DFT results

Na3Sr2OsO6 [C2/m] was studied in r²SCAN, where its DOS effective mass md* of the conduction band equals 11 m_e, its NC (300 K) equals 8.6e+20 cm^-3, its ΔE to next CB (same spin) equals 0.01 eV, its hole effective mass equals 8.3 m_e, its valence-band density-of-states effective mass equals 8.3 m_e and its effective density of states at the valence band edge at room temperature equals 6e+20 cm^-3. Within r²SCAN, Au2NiZr6 [P-62m] is found to have a mean net atomic charge of Zr from Bader analysis of 1.02 e, a mean net atomic charge of Ni from Bader analysis of -1.98 e and a mean net atomic charge of Au from Bader analysis of -2.06 e. GePRu2 [P21/c] was studied in r²SCAN, where its shear elastic modulus equals 103 GPa, its Young modulus equals 266 GPa, its Poisson's ratio equals 0.29, its mass per unit volume equals 9.07 g/cm³, its bulk modulus of elasticity equals 210 GPa and its universal anisotropic index equals 0.41. Within r²SCAN, Co4Sc3Zr [P4/mmm] is found to have an interband part of Im ε(ω) at a photon energy of 3 eV of 20 and an interband part of Im ε(ω) at a photon energy of 5 eV of 10.